Simulation summary

## BaPd(IO₃)₄ (P1), hole transport
r²SCAN+SOC results
remark: The holes are so heavy that they may hop rather than move in bands, which the calculation assumes
Seebeck coefficient at 900 K (doping 1e+18 per cm³): 811 μV/K
Seebeck coefficient at 900 K (doping 1e+19 per cm³): 612 μV/K
Seebeck coefficient at 900 K (doping 1e+20 per cm³): 414 μV/K
Seebeck coefficient at 900 K (doping 1e+21 per cm³): 210 μV/K

## Ba₃Mn₂S₇ (I4/mmm), absolute temperature 300 K
r2SCAN results
median free path (heat carriers): 4.3 nm
median speed (heat carriers): 1.9 km/s
median lifetime (heat carriers): 2.5 ps

## ErPdAl (Pnma)
r2SCAN results
resistivity at 300 K (a): 25 μΩ cm
resistivity at 300 K (b): 21 μΩ cm
resistivity at 300 K (c): 45 μΩ cm

## CaZn (Cmcm)
r2SCAN results
plasma energy: 5.1 eV
root mean square Fermi speed: 0.59 ×10⁶ m/s
states of both spins at Fermi level: 0.77 per eV per atom
electron phonon coupling lambda: 0.41
transport electron phonon coupling: 0.41
phonon energy below which half of the transport coupling lies: 12 meV

## SrPdP₂O₇ (Imma)
r²SCAN+SOC results
remark: The undoped crystal's own electrons and holes change the coefficient by 10 μV/K or more up to 10¹⁹ per cm³ at 900 K, and the second set's often at heavier doping and lower temperature too. Those values hang on the gap, and on giving electrons and holes the same relaxation time. r2SCAN usually makes a gap too narrow. HSE06 gives these bands a gap of 2.55 eV
undoped Seebeck coefficient with scattering by density of states (600 K): 862 μV/K
undoped Seebeck coefficient with scattering by density of states (900 K): 624 μV/K

## Al₂SbTe₄ (P4/nnc)
r²SCAN+rVV10 results
rms displacement along one axis at 298 K (Al): 0.119 Å
rms displacement along one axis at 298 K (Sb): 0.127 Å
rms displacement along one axis at 298 K (Te): 0.119 Å

## BiSiF7 (P21), holes
r²SCAN+SOC results
Seebeck coefficient at 300 K (doping 1e+18 per cm³): 651 μV/K
Seebeck coefficient at 300 K (doping 1e+19 per cm³): 452 μV/K
Seebeck coefficient at 300 K (doping 1e+20 per cm³): 256 μV/K
Seebeck coefficient at 300 K (doping 1e+21 per cm³): 82 μV/K

## CaBi₂Te₄ (R-3m)
HSE06+SOC results
undoped conductivity over relaxation time (a, 300 K): 0.054 ×10¹⁸ per Ω m s
undoped conductivity over relaxation time (a, 600 K): 0.66 ×10¹⁸ per Ω m s
undoped conductivity over relaxation time (a, 900 K): 1.8 ×10¹⁸ per Ω m s
undoped conductivity over relaxation time (c, 300 K): 0.0048 ×10¹⁸ per Ω m s
undoped conductivity over relaxation time (c, 600 K): 0.061 ×10¹⁸ per Ω m s
undoped conductivity over relaxation time (c, 900 K): 0.17 ×10¹⁸ per Ω m s